La6AlTe2 in P-62m, (10-10) surface, 7.5 Å film by HISS -> computed band gap 0.00 eV
LaAgOSe (100) in P4/nmm, film thickness 10.2 Å by DFT (LDA) -> ionization energy 3.97 eV
BaAg₂Al (101̄0) in P6₃/mmc, film thickness 11.9 Å by HSE03+SOC -> density of states within about 0.2 eV of the Fermi level 0.569 states/eV per atom
Ni2CuAl5 in R3m by EAM (force field) (remark: doubtful: it relaxed to a cell whose proportions differ from the given one's by over 8%) -> elastic constant C44 31.81 GPa, Poisson's ratio (Hill average) 0.326, longitudinal speed of sound in a polycrystal 5.320 km/s, transverse speed of sound in a polycrystal 2.702 km/s, elastic Debye temperature 367.6 K